Computed values

| Crystal | Symmetry | Case | Method | Result |
|---|---|---|---|---|
| hexagonal V<sub>4</sub>AuC<sub>2</sub>S(11-20) slab | #187 | 4.5 Å slab | HSE06 | workfunction 4.25 eV |
| Cd4SeTe3 | Pm | neutral Cd-on-Te antisite (site 4 of 6), 32-atom cell | r2SCAN | average nearest-neighbor outward relaxation at the defect site -0.096 Å; maximum host-atom displacement 1.436 Å |
| škáchaite (CaCoC<sub>2</sub>O<sub>6</sub>) | - | neutral Ca-on-Co antisite defect, vs. pure elements, 40 atoms/cell | r2SCAN+rVV10 | formation enthalpy -4.74 eV |
| tetragonal HfIn<sub>2</sub>(001) slab | #141 | 20.1 Å slab | MS-B86bl | electronic DOS in a window of about ±0.2 eV centered on the Fermi energy 0.364 states/eV per atom |